First-principles data

We ran rev-vdW-DF2 on Pb4SnSSe4 in I4mm, tetragonal and found that its cell volume per atom is 28.4 Å³ per atom.